We ran r2SCAN meta-GGA on an interstitial Cr atom (Cr_{i}) in cubic intermetallic WMo3 [Fm-3m] (remark: sensitive to the k-mesh) and found that its binding energy Eb of one inserted Cr atom is -6.76 eV.